Simulation summary

Within DFT-r2SCAN, MgCu4ZnIn2 intermetallic in #123 is found to have a states at the Fermi level of 0.19 per eV per atom.
yttrium nickel silicide (YNi2Si) in #62 was studied in DFT-r2SCAN, where its elastic constant (C44) equals 48.6 GPa, its elastic constant (C55) equals 73.5 GPa and its elastic constant (C66) equals 61.5 GPa.
C11H13Cl2N3O8 in #4 was studied in r2SCAN+rVV10, where its nearest neighbours (H–N) equals 1.02 Å, its nearest neighbours (C–H) equals 1.08 Å, its nearest neighbours (C–N) equals 1.34 Å, its nearest neighbours (C–C) equals 1.36 Å and its nearest neighbours (O–Cl) equals 1.44 Å.
Within r2SCAN+U, rubidium calcium manganese fluoride (Rb3CaMn2F9) in #164 is found to have a nearest neighbours (Mn–F) of 2.11 Å, a nearest neighbours (Ca–F) of 2.22 Å and a nearest neighbours (Rb–F) of 3.02 Å.
magnesium vanadium boride (MgVB4) in #71 was studied in DFT-r2SCAN, where its nearest neighbours (B–B) equals 1.72 Å, its nearest neighbours (V–B) equals 2.38 Å and its nearest neighbours (Mg–B) equals 2.40 Å.
Pt5Cu2Ga intermetallic in #55 was studied in DFT-r2SCAN, where its formation energy equals -0.3 eV/atom.
V2O2(CN2) in #164 was studied in r2SCAN shifted to the HSE06 gap, where its onset of direct absorption at 1 per μm equals 3.29 eV, its theoretical onset above band gap equals 0.46 eV, its onset of direct absorption at 10 per μm equals 3.49 eV, its direct absorption at 589 nm equals 0.00 per μm and its efficiency of an ideal solar cell 0.5 μm thick by direct absorption equals 2.0 %.
Within DFT-r2SCAN, yttrium nickel antimonide (Y12Ni6Sb) in #204 is found to have a states at the Fermi level of 0.90 per eV per atom.